[PBE+D3(BJ)] HfPtCl6 in P312, trigonal, under 3 GPa: lattice constant a = 5.932 Å, lattice constant c = 5.538 Å, density = 5.767 g/cm³, mean distance to the nearest neighbour = 2.454 Å, mean distance from the Pt site to its 6 nearest neighbours = 2.505 Å
[GGA-PBEsol] Ba2ZrSnO6 in P4/mmm, tetragonal: volume = 14.3 Å³/atom
[PET-OMat-S (machine-learned potential)] platinum manganese (MnPt) in P4/mmm, tetragonal (remark: not the ground state): lowest optical phonon at the zone centre (negative if imaginary) = 165.4 cm⁻¹
[PET-OMAD-S (machine-learned potential)] HfZr2TiSi8 in Amm2, orthorhombic: volume = 15.6 Å³/atom
[PET-OMat-S (machine-learned potential)] HfZrGe2O8 in P422, tetragonal: volume = 10.5 Å³/atom
[GGA-PBEsol] Pb6SnSe7 in R-3: formation energy = -0.52 eV/atom
[DFT-LDA] Rb5Cd2As3 in I4/mmm, tetragonal: volume = 30.6 Å³/atom
[MACE-MPA-0 (machine-learned potential)] In2AlAs3 in Pm, monoclinic, uniaxial [100] strain of +2.4%: energy relative to the unstrained cell = 3.211 meV/atom, uniaxial stress, positive in tension = 1.585 GPa